DFT results

Ta at the Y position (Ta_{Y}) in YAG (Al₅O₁₂Y₃) (Ia3̄d) was studied in HSE06, where its zero-phonon line energy E_ZPL for capture of a hole by the defect with charge +1 equals 3.53 eV, its lattice reorganization energy λ (h⁺ capture, initial q = +1) equals 0.98 eV, its mean phonon energy ħω for hole capture at q = +1 equals 79 meV, its lower-bound Huang-Rhys factor for capture of a hole by the defect with charge +1 equals 12.5, its classical barrier height Eb for nonradiative h⁺ capture at q = +1 equals 1.65 eV and its luminescence band maximum for radiative capture of a hole by the defect with charge +1 equals 2.55 eV.
Within ωB97M-V//ωB97X-D3(BJ), the pre-reactive complex of the abstraction WF₆ + CH₃ → WF₅ + CH₃F in the gas phase (spin multiplicity 2) (remark: not checked against measurements; strong spin-orbit coupling is left out) is found to have a ΔH_298 with respect to the isolated reactants of 0.5 kJ/mol.